Simulation summary

* reaction MoH2(Cp)* → MoH(Cp)* + H* on Mo(321): rev-vdW-DF2 Mo-H bond length in the transition state (breaking bond) 3.14 angstrom, absolute value of the transition-state imaginary frequency, frozen slab 646 cm^-1, total net Bader charge of the adsorbed species in the TS geometry -1.71 e, zero-point energy contribution to the forward activation barrier -0.04 eV
* reaction MoH* → Mo* + H* on Mo/Si-terminated tetragonal MoSi2(110): rev-vdW-DF2 Mo-H bond length in the transition state (breaking bond) 3.07 angstrom, absolute value of the transition-state imaginary frequency, frozen slab 175 cm^-1, total net Bader charge of the adsorbed species in the TS geometry -0.49 e, zero-point energy contribution to the forward activation barrier -0.04 eV